{"compound": "hexagonal GaN", "system": "S_N–Vac_N, charge +1, spin 1/2, about C1 symmetry, nucleus: Ga with 3 N at 1.93 to 1.98 Å, 3.09 Å from the atom with the most spin", "method": "r2SCAN on HSE06 geometries", "quadrupole coupling eQVzz/h of ⁶⁹Ga [MHz]": 32.1, "net spin on the atom (in its Voronoi cell) [electrons]": 0.163}